{"compound": "a-InGaZnO₄ cooled at a rate of 270 × 10¹² K/s", "system": "O atom (bonded to 2 In and 1 Zn; 3.49 Å from the defect) at an O vacancy (charge +2; the missing O was bonded to 1 In, 1 Ga and 2 Zn; nearest metals In at 2.4 Å, Zn at 2.4 Å, Ga at 2.6 Å, Zn at 3.0 Å and Zn at 3.2 Å)", "method": "DFT-r2SCAN", "remark": "not checked against measurements; a learned potential made the glass; without the cell's charged background, about 0.2 eV higher per unit of positive charge; with the core hole its sign may differ", "initial-state O 1s core-level shift (CLS) from the mean O binding energy in the defect-free film [eV]": -0.09, "change in the atom's initial-state O 1s binding energy on introducing the defect [eV]": 0.29}
{"compound": "a-In-Zn-O (cation ratio In:Zn = 1:2)", "system": "O atom (bonded to 2 In and 1 Zn; 2.57 Å from the defect) at an O vacancy (charge 0; the missing O was bonded to 3 In and 1 Zn; nearest metals In at 1.2 Å, Zn at 2.1 Å, In at 2.3 Å, In at 3.1 Å and In at 3.2 Å)", "method": "DFT-r2SCAN", "remark": "not checked against measurements; a learned potential made the glass; the structure isn't a minimum in HSE06; with the core hole its sign may differ", "initial-state O 1s core-level shift (CLS) from the mean O binding energy in the defect-free film [eV]": -0.29, "change in the atom's initial-state O 1s binding energy on introducing the defect [eV]": 0.17}
{"compound": "amorphous In-Ga oxide (In:Ga = 3:1)", "system": "O atom (of a hydroxyl; neighbours In at 2.17 Å (which has 5 O), In at 2.32 Å (6 O), In at 2.37 Å (6 O); H at 0.978 Å; 0.98 Å from the defect) at interstitial H (charge -1; as a hydroxyl; nearest metals In at 2.6 Å, In at 2.7 Å, In at 2.8 Å, In at 2.9 Å and In at 3.1 Å)", "method": "DFT-r2SCAN", "remark": "not checked against measurements; a learned potential made the glass; it may ionize in a larger cell; metals trap two of the electrons, and in HSE06 such forms are almost never as stable as charge +1; without the cell's charged background, about 0.2 eV higher per unit of positive charge; with the core hole its sign may differ", "initial-state O 1s core-level shift (CLS) from the mean O binding energy in the defect-free film [eV]": 1.10, "change in the atom's initial-state O 1s binding energy on introducing the defect [eV]": 0.92}
{"compound": "a-Ga-Zn-O (cation ratio Ga:Zn = 1:1)", "system": "O atom (bonded to 2 Ga and 1 Zn; 3.44 Å from the defect) at an O vacancy (charge 0; the missing O was bonded to 1 Ga and 2 Zn; nearest metals Ga at 1.4 Å, Zn at 1.6 Å, Zn at 2.2 Å, Ga at 3.1 Å and Ga at 3.5 Å)", "method": "DFT-r2SCAN", "remark": "not checked against measurements; a learned potential made the glass; with the core hole its sign may differ", "initial-state O 1s core-level shift (CLS) from the mean O binding energy in the defect-free film [eV]": -0.49, "change in the atom's initial-state O 1s binding energy on introducing the defect [eV]": -0.11}
{"compound": "amorphous indium gallium zinc oxide with an atomic ratio of In:Ga:Zn = 3:1:2", "system": "O atom (bonded to 4 In; 2.35 Å from the defect) at an O vacancy (charge 0; the missing O was bonded to 3 In and 1 Zn; nearest metals Zn at 1.5 Å, In at 2.0 Å, In at 2.4 Å, In at 2.7 Å and In at 3.4 Å)", "method": "DFT-r2SCAN", "remark": "not checked against measurements; a learned potential made the glass; includes a lasting rearrangement of the glass; with the core hole its sign may differ", "initial-state O 1s core-level shift (CLS) from the mean O binding energy in the defect-free film [eV]": 0.29, "change in the atom's initial-state O 1s binding energy on introducing the defect [eV]": 0.00}
{"compound": "amorphous indium gallium zinc oxide with an atomic ratio of In:Ga:Zn = 1:1:4", "system": "O atom (bonded to 4 Zn; 2.61 Å from the defect) at interstitial H (charge -1; as H on metal; nearest metals Ga at 1.6 Å, Zn at 2.6 Å, Zn at 2.9 Å, Zn at 3.0 Å and Zn at 3.0 Å)", "method": "DFT-r2SCAN", "remark": "not checked against measurements; a learned potential made the glass; usually not the lowest form at this charge; without the cell's charged background, about 0.2 eV higher per unit of positive charge; with the core hole its sign may differ", "initial-state O 1s core-level shift (CLS) from the mean O binding energy in the defect-free film [eV]": -0.18, "change in the atom's initial-state O 1s binding energy on introducing the defect [eV]": -0.02}
{"compound": "Ga₂O₃ with an amorphous structure", "system": "O atom (bonded to 4 Ga; to 3 Ga without the defect; 3.56 Å from the defect) at an O vacancy holding two H (charge +2; as one H on metal and a hydroxyl; the missing O was bonded to 3 Ga; nearest metals Ga at 1.8 Å, Ga at 1.8 Å, Ga at 2.6 Å, Ga at 3.1 Å and Ga at 3.5 Å)", "method": "DFT-r2SCAN", "remark": "not checked against measurements; a learned potential made the glass; without the cell's charged background, about 0.2 eV higher per unit of positive charge; with the core hole its sign may differ", "initial-state O 1s core-level shift (CLS) from the mean O binding energy in the defect-free film [eV]": 0.98, "change in the atom's initial-state O 1s binding energy on introducing the defect [eV]": 0.89}
{"compound": "amorphous indium gallium zinc oxide with an atomic ratio of In:Ga:Zn = 2:1:2", "system": "O atom (bonded to 1 In, 1 Ga and 1 Zn; 2.92 Å from the defect) at an O vacancy holding one H (charge +1; as H on metal; the missing O was bonded to 3 In and 1 Zn; nearest metals Zn at 1.8 Å, In at 2.2 Å, In at 2.4 Å, In at 2.6 Å and In at 3.2 Å)", "method": "DFT-r2SCAN", "remark": "not checked against measurements; a learned potential made the glass; without the cell's charged background, about 0.2 eV higher per unit of positive charge; with the core hole its sign may differ", "initial-state O 1s core-level shift (CLS) from the mean O binding energy in the defect-free film [eV]": 0.01, "change in the atom's initial-state O 1s binding energy on introducing the defect [eV]": 0.07}
{"compound": "amorphous indium gallium zinc oxide with an atomic ratio of In:Ga:Zn = 1:1:2", "system": "O atom (bonded to 1 In, 1 Ga and 1 Zn; 3.00 Å from the defect) at an O vacancy holding one H (charge -1; as H on metal; the missing O was bonded to 1 In, 1 Ga and 2 Zn; nearest metals Zn at 1.9 Å, Zn at 1.9 Å, In at 2.5 Å, Ga at 2.9 Å and In at 3.4 Å)", "method": "DFT-r2SCAN", "remark": "not checked against measurements; a learned potential made the glass; it may ionize in a larger cell; metals trap two of the electrons, and in HSE06 such forms are almost never as stable as charge +1; includes a lasting rearrangement of the glass; without the cell's charged background, about 0.2 eV higher per unit of positive charge; with the core hole its sign may differ", "initial-state O 1s core-level shift (CLS) from the mean O binding energy in the defect-free film [eV]": -0.43, "change in the atom's initial-state O 1s binding energy on introducing the defect [eV]": 0.29}
{"compound": "a-Ga-Zn-O (cation ratio Ga:Zn = 2:1)", "system": "O atom (bonded to 2 Ga and 1 Zn; 3.02 Å from the defect) at interstitial H (charge -1; as H on metal; nearest metals Ga at 1.7 Å, Ga at 1.8 Å, Ga at 3.2 Å, Ga at 3.3 Å and Ga at 3.6 Å)", "method": "DFT-r2SCAN", "remark": "not checked against measurements; a learned potential made the glass; usually not the lowest form at this charge; includes a lasting rearrangement of the glass; without the cell's charged background, about 0.2 eV higher per unit of positive charge; with the core hole its sign may differ", "initial-state O 1s core-level shift (CLS) from the mean O binding energy in the defect-free film [eV]": -0.01, "change in the atom's initial-state O 1s binding energy on introducing the defect [eV]": -0.22}
{"compound": "a-In-Ga-O (cation ratio In:Ga = 2:1)", "system": "O atom (bonded to 2 In and 1 Ga; to 3 In and 1 Ga without the defect; 3.94 Å from the defect) at interstitial H (charge +1; as a hydroxyl; nearest metals In at 2.6 Å, In at 2.6 Å, In at 2.9 Å, In at 3.2 Å and Ga at 3.4 Å)", "method": "DFT-r2SCAN", "remark": "not checked against measurements; a learned potential made the glass; without the cell's charged background, about 0.2 eV higher per unit of positive charge; with the core hole its sign may differ", "initial-state O 1s core-level shift (CLS) from the mean O binding energy in the defect-free film [eV]": 0.63, "change in the atom's initial-state O 1s binding energy on introducing the defect [eV]": 0.39}
{"compound": "amorphous In-Ga-Zn oxide (In:Ga:Zn = 1:2:1)", "system": "O atom (bonded to 1 In and 2 Ga; 3.03 Å from the defect) at an O vacancy holding one H (charge +1; as H on metal; the missing O was bonded to 3 In and 1 Ga; nearest metals In at 1.9 Å, In at 2.5 Å, In at 2.6 Å, Ga at 2.7 Å and Zn at 3.0 Å)", "method": "DFT-r2SCAN", "remark": "not checked against measurements; a learned potential made the glass; includes a lasting rearrangement of the glass; without the cell's charged background, about 0.2 eV higher per unit of positive charge; with the core hole its sign may differ", "initial-state O 1s core-level shift (CLS) from the mean O binding energy in the defect-free film [eV]": 0.24, "change in the atom's initial-state O 1s binding energy on introducing the defect [eV]": -0.22}
{"compound": "amorphous indium gallium zinc oxide with an atomic ratio of In:Ga:Zn = 4:2:3", "system": "O atom (bonded to 2 Ga and 2 Zn; 3.98 Å from the defect) at interstitial H (charge -1; as a hydroxyl; nearest metals Zn at 2.4 Å, Zn at 2.6 Å, Ga at 2.7 Å, In at 2.8 Å and In at 2.8 Å)", "method": "DFT-r2SCAN", "remark": "not checked against measurements; a learned potential made the glass; metals trap two of the electrons, and in HSE06 such forms are almost never as stable as charge +1; without the cell's charged background, about 0.2 eV higher per unit of positive charge; with the core hole its sign may differ", "initial-state O 1s core-level shift (CLS) from the mean O binding energy in the defect-free film [eV]": 0.36, "change in the atom's initial-state O 1s binding energy on introducing the defect [eV]": -0.28}
{"compound": "amorphous indium gallium zinc oxide with an atomic ratio of In:Ga:Zn = 2:1:1", "system": "O atom (bonded to 1 In, 1 Ga and 1 Zn; 3.94 Å from the defect) at an O vacancy holding one H (charge +1; as H on metal; the missing O was bonded to 2 In, 1 Ga and 1 Zn; nearest metals In at 2.1 Å, Zn at 2.2 Å, In at 2.2 Å, Ga at 2.5 Å and Zn at 3.0 Å)", "method": "DFT-r2SCAN", "remark": "not checked against measurements; a learned potential made the glass; without the cell's charged background, about 0.2 eV higher per unit of positive charge; with the core hole its sign may differ", "initial-state O 1s core-level shift (CLS) from the mean O binding energy in the defect-free film [eV]": -0.55, "change in the atom's initial-state O 1s binding energy on introducing the defect [eV]": -0.02}
{"compound": "amorphous indium gallium zinc oxide with an atomic ratio of In:Ga:Zn = 3:1:1", "system": "O atom (bonded to 1 In and 3 Zn; 3.60 Å from the defect) at an O vacancy holding one H (charge -1; as H on metal; the missing O was bonded to 2 In and 2 Zn; nearest metals Ga at 1.6 Å, In at 1.6 Å, Zn at 2.1 Å, Ga at 3.2 Å and Zn at 3.4 Å)", "method": "DFT-r2SCAN", "remark": "not checked against measurements; a learned potential made the glass; it may ionize in a larger cell; metals trap two of the electrons, and in HSE06 such forms are almost never as stable as charge +1; without the cell's charged background, about 0.2 eV higher per unit of positive charge; with the core hole its sign may differ", "initial-state O 1s core-level shift (CLS) from the mean O binding energy in the defect-free film [eV]": -0.09, "change in the atom's initial-state O 1s binding energy on introducing the defect [eV]": -0.10}
{"compound": "amorphous indium gallium zinc oxide with an atomic ratio of In:Ga:Zn = 5:1:3", "system": "O atom (bonded to 2 In and 1 Zn; to 1 In and 2 Zn without the defect; 3.42 Å from the defect) at interstitial H (charge -1; as a hydroxyl; nearest metals Zn at 2.6 Å, In at 2.6 Å, Zn at 3.0 Å, In at 3.0 Å and In at 3.2 Å)", "method": "DFT-r2SCAN", "remark": "not checked against measurements; a learned potential made the glass; it may ionize in a larger cell; metals trap two of the electrons, and in HSE06 such forms are almost never as stable as charge +1; includes a lasting rearrangement of the glass; without the cell's charged background, about 0.2 eV higher per unit of positive charge; with the core hole its sign may differ", "initial-state O 1s core-level shift (CLS) from the mean O binding energy in the defect-free film [eV]": -0.46, "change in the atom's initial-state O 1s binding energy on introducing the defect [eV]": -0.11}